## ordered In0.25Ga0.75Se [P3m1]
DD-r2SCANH with spin-orbit coupling results
bandgap difference (lowest direct − fundamental, DD-r2SCANH): 0.00 eV

## Hg3O2Cl2 [P21/c]
DD-r2SCANH with spin-orbit coupling results
bandgap difference (lowest direct − fundamental, DD-r2SCANH): 0.00 eV

## chalcopyrite BeSnAs2 [I-42d]
DD-r2SCANH with spin-orbit coupling results
bandgap difference (lowest direct − fundamental, DD-r2SCANH): 0.23 eV

## Ag2HgGeS4 [I-42m]
DD-r2SCANH with spin-orbit coupling results
bandgap difference (lowest direct − fundamental, DD-r2SCANH): 0.00 eV

## HfZr3O8 [P1]
DD-r2SCANH with spin-orbit coupling results
bandgap difference (lowest direct − fundamental, DD-r2SCANH): 0.21 eV

## BiBO3 [P2_1/c]
DD-r2SCANH with spin-orbit coupling results
bandgap difference (lowest direct − fundamental, DD-r2SCANH): 0.09 eV

## Cu2CdSiTe2S2 [C2]
DD-r2SCANH with spin-orbit coupling results
bandgap difference (lowest direct − fundamental, DD-r2SCANH): 0.00 eV

## Mg3Se2S [Cc]
DD-r2SCANH with spin-orbit coupling results
bandgap difference (lowest direct − fundamental, DD-r2SCANH): 0.00 eV

## Cu2B2Se3S [C2]
DD-r2SCANH with spin-orbit coupling results
bandgap difference (lowest direct − fundamental, DD-r2SCANH): 0.00 eV

## AlCdCuS3 [Cm]
DD-r2SCANH with spin-orbit coupling results
bandgap difference (lowest direct − fundamental, DD-r2SCANH): 0.00 eV

## TlP5 [Pmc2_1]
DD-r2SCANH with spin-orbit coupling results
bandgap difference (lowest direct − fundamental, DD-r2SCANH): 0.10 eV

## ZnCdMg2Se4 [I-42m]
DD-r2SCANH with spin-orbit coupling results
bandgap difference (lowest direct − fundamental, DD-r2SCANH): 0.00 eV